BaMo3Te3, (0001)-oriented film, around 11 angstroms thick, outermost barium swapped out for thallium | optB88-vdW | electron work function 3.9 eV
tetragonal CaMgBi (space group I4/mmm), (100) surface plane, 6.8 Å thin film | DFT-r2SCAN | E_surf 0.8 J/m²
orthorhombic ordered Sn0.125Ge0.75Si0.125 (space group Amm2), Ge_Sn⁰ defect, calculated in a cell of 32 atoms | DFT-r2SCAN | mean outward relaxation of the nearest neighbours around the defect -0.128 angstrom | max. displacement of host atoms 0.130 angstrom
Rh2CuAl8 (space group C2/m) | DFT-HSE06 | electronic density of states near the Fermi level (within about 0.4 eV) 0.246 states/eV per atom
cubic HfPd3 (space group Pm-3m), Pd_Hf⁰ defect, calculated in a cell of 32 atoms | DFT-PBEsol (remark: doubtful) | electronic density of states near the Fermi level (within about 0.4 eV) 0.362 states/eV per atom
rhombohedral CrZrCN (space group R3m), (11-20) surface plane, 4.7 Å thin film | HSE12s (remark: not the ground state; doubtful: the cells may be in different spin or electronic states, so their differences needn't come from the stated change) | max. atomic spin moment ms 2.622 μ_B
monoclinic ordered In0.5Al0.5P0.25Sb0.75 (space group Cm), (010) surface plane, 6.6 Å thin film | HSEsol (remark: doubtful: it includes the strain energy of another functional's geometry) | E_surf 0.6 J/m²
monoclinic BeGePAs (space group Cc), C_P defect, substituted fraction x = 1/8 | DFT-PBEsol | substitutional energy 2.4 eV
Sr2Pb2Sb2O (space group I4mm) | TM | E_f -1.0 eV per atom
monoclinic Sn3PtS6Te2 (space group Cm), Al_Sn defect (next to 4 S and 2 Te), substituted fraction x = 1/12 | DFT-HSE06 (remark: doubtful: it includes the strain energy of another functional's geometry) | substitutional energy -1.0 eV
monoclinic Sr6AuN (space group C2/m) | DFT-r2SCAN | unit-cell parameter a 7.331 angstrom | cell parameter along the b axis 12.65 angstrom | c-axis length 7.164 angstrom
rhombohedral Cd4Zn3S5Te2 (space group R3m), Te_Cd⁰ defect (site 2 of 4), 42-atom cell, μi = μi(pure element) | DFT-HSE06 (remark: doubtful: it includes the strain energy of another functional's geometry) | formation enthalpy 3.3 eV
O3-NiO2, two-dimensional structure, 3-layer | LAK | conduction band minimum below the vacuum level 7.1 eV
Ni2In3 (space group P-3m1), Mg substituting for Ni, 1 in 12 | DFT-PBEsol | electronic density of states near the Fermi level (within about 0.4 eV) 0.327 states/eV per atom
LaIrAl6 (space group P4/mmm), Zr substituting for La, 1 in 4 | mBEEF | electronic density of states near the Fermi level (within about 0.4 eV) 0.309 states/eV per atom
hexagonal Au3Cu3Ga (space group P63/m) | DFT-PBEsol | incompressibility 159 GPa
fergusonite LaNbO4 (space group C2/c), (110) surface, 4.9 Å film | DFT-r2SCAN | E_surf 1.0 J/m²
ReTe2, v_Te⁰ defect (site 1 of 4) in a sheet, calculated in a cell of 36 atoms | DFT-HSE06 (remark: doubtful) | conduction band minimum below the vacuum level 3.8 eV
orthorhombic Zr5CN4 (space group Immm), B_i⁰ defect, calculated in a cell of 30 atoms | MS-PBEl | electronic density of states near the Fermi level (within about 0.4 eV) 0.282 states/eV per atom
Gd2B3C2 (space group Cmmm), (010) surface, 6.8 Å film | DFT-PBEsol | magnetic moment 2.0 μ_B/atom
orthorhombic Ta4NbV3C8 (space group Pmm2), Va_Ta⁰ defect (site 2 of 3), 32-atom cell, μi = μi(pure element) | SOGGA (remark: doubtful: it includes the strain energy of another functional's geometry) | formation enthalpy 5.4 eV
tetragonal ordered In0.75Ga0.25P (space group P-4m2), v_P⁰ defect (next to 2 Ga and 2 In), 32-atom cell, μi = μi(pure element) | DFT-PBEsol | formation enthalpy 2.7 eV
tetragonal ordered W0.5Mo0.5Si (space group P4mm), Mo_W⁰ defect, calculated in a cell of 32 atoms | DFT-r2SCAN | electronic density of states near the Fermi level (within about 0.4 eV) 0.311 states/eV per atom
FrLiMgTe2 (space group I-4m2), (100) surface, 11.5 Å film | DFT-r2SCAN (remark: doubtful: the cells may differ in a second way, such as a distortion that only some of them made, so their differences needn't come from the stated change) | VBM depth below vacuum 4.6 eV
Cs3IrF6 (space group C2/m), neutral F interstitial, 30-atom cell, from the pure elements | SevenNet-l3i5 (machine-learned potential) | formation enthalpy -2.2 eV
monoclinic Sc6GeS5 (space group C2/m), (010) surface plane, 5.5 Å thin film | r2SCAN+SOC | electronic density of states near the Fermi level (within about 0.2 eV) 0.383 states/eV per atom
cubic MgCu6O8 (space group Fm-3m), Mg_Cu⁰ defect, calculated in a cell of 30 atoms | DFT-r2SCAN | mean outward relaxation of the nearest neighbours around the defect 0.084 angstrom | max. displacement of host atoms 0.088 angstrom
tetragonal MgVCo2 (space group P4/mmm), Va_V⁰ defect, calculated in a cell of 32 atoms | DFT-r2SCAN (remark: doubtful) | mean outward relaxation of the nearest neighbours around the defect 0.010 angstrom | max. displacement of host atoms 0.084 angstrom
monoclinic TcCl3 (space group C2/m), two-dimensional structure, 3-layer | HSE06+D3(BJ) (remark: doubtful) | conduction band minimum below the vacuum level 5.6 eV
MgBePb2As4 (space group I-4) | DFT-PBEsol | GH 23.44 GPa | Young's modulus (Voigt–Reuss–Hill average) 61.26 GPa | elastic modulus C11 69.80 GPa | elastic modulus C12 43.61 GPa | elastic modulus C13 42.02 GPa | elastic modulus C33 81.01 GPa
Ca3RhZn3 (space group P-1), Zr substituting for Ca (8-fold site), 1 in 12 | HISS | electronic density of states near the Fermi level (within about 0.4 eV) 0.462 states/eV per atom
rhombohedral CdSe (space group R3m) | DFT-r2SCAN | unit-cell parameter a 4.339 angstrom | c-axis length 31.86 angstrom